Calculated properties

Formula & Case & Theory & Remark & ¹⁷O QCC (C_Q) [MHz] & η (EFG) \\
\hline
low-density a-InGaZnO$_4$ (ρ = 4.75 g/cm³) & O atom (bonded to 1 In and 2 Zn; to 2 In and 2 Zn without the defect; 3.61 Å from the defect) at an O vacancy holding two H (charge 0; as two H on metals; the missing O was bonded to 2 In and 1 Ga; nearest metals Ga at 1.7 Å, In at 2.0 Å, In at 2.4 Å, Ga at 3.3 Å and Zn at 3.8 Å) & r2SCAN meta-GGA & such values missed their lab check; a learned potential made the glass & 4.60 & 0.47 \\